V5CuSi2 (P-4m2) / r2SCAN (remark: doubtful: the average over energy may be far from the value at the Fermi level itself, and can even change the other way) / N(E) within ~0.4 eV of E_F: 0.798 states/eV per atom
zirconium palladium germanide (Zr2Pd9Ge) (P4/mmm, No. 123), substitutional Sc on the Zr site (Sc_Zr), sublattice concentration 1/4 / AM05 (remark: doubtful: the average over energy may be far from the value at the Fermi level itself, and can even change the other way) / N(E) within ~0.4 eV of E_F: 0.270 states/eV per atom
TiWPt2Al4 intermetallic (Pmm2, No. 25), substitutional Pb on the Al site (Pb_Al) (site 2 of 4), sublattice concentration 1/16 / r2SCAN / N(E) within ~0.4 eV of E_F: 0.505 states/eV per atom
NiAgCu2 intermetallic (P4/mmm, No. 123) / BLYP / N(E) within ~0.4 eV of E_F: 0.654 states/eV per atom